{"compound": "(010) gamma-YDS surface", "system": "t_film = 5.4 Å", "method": "r2SCAN", "ionisation energy [eV]": 6.41}
{"compound": "hexagonal Na1 Sb1 Sn1", "space_group": "P6₃mc", "method": "rSCAN", "theoretical minimum vertical band gap [eV]": 0.491}
{"compound": "(110) cubic Au1 Ga1 Li1 surface", "space_group": "F4̄3m", "system": "t_film = 10.6 Å", "method": "RPBE+D3", "work function [eV]": 3.32}
{"compound": "(101̄0) hexagonal C2 Si1 Zr1 surface", "space_group": "P6₃mc", "system": "t_film = 14.2 Å", "method": "HSE06@PBE", "theoretical minimum vertical band gap [eV]": 0.890}
{"compound": "rhombohedral In1 Sb1 Se1 Te2", "space_group": "R3m", "system": "2D form, N = 3 layers", "method": "MACE-MPA-0+D3(BJ) (machine-learned potential)", "cleavage energy [J/m²]": 0.47}
{"compound": "orthorhombic S3 Se1 Te2 Zn6", "space_group": "Pmm2", "system": "neutral Liᵢ, 24-atom cell, chemical potentials of the pure elements", "method": "MACE-MPA-0+D3(BJ) (machine-learned potential)", "E_f [eV]": -0.43}
{"compound": "hexagonal ordered W₀.₂₅Mo₀.₇₅Se₂", "space_group": "P6̄m2", "system": "Ta_Mo (site 2 of 2), 1/9 substitution", "method": "LDA", "remark": "doubtful: it includes the strain energy of another functional's geometry", "substitution energy [eV]": -0.31}
{"compound": "GaGeTe", "space_group": "R-3m", "system": "sheet, 1 layer", "method": "SevenNet-l3i5+D3(BJ) (machine-learned potential)", "E_f [eV/atom]": -0.17}
{"compound": "(110) tetragonal Cr2 Mo1 N2 Nb1 surface", "space_group": "P4mm", "system": "t_film = 4.2 Å", "method": "LDA", "remark": "doubtful: it includes the strain energy of another functional's geometry", "surface energy σ [J/m²]": 2.45}
{"compound": "(010) monoclinic Ag2 Cu1 Sn1 surface", "space_group": "P2₁/m", "system": "t_film = 6.9 Å", "method": "r2SCAN", "work function [eV]": 4.50}
{"compound": "Sb4Se3Te3", "space_group": "Pm", "method": "PBE+D3(BJ)", "mean atomic volume [Å3/atom]": 29.5}
{"compound": "Se4 Ta1 W1", "system": "2D form", "method": "vdW-DF", "density of electronic states g(E) within roughly 0.4 eV on either side of the Fermi level [states/eV per atom]": 0.478}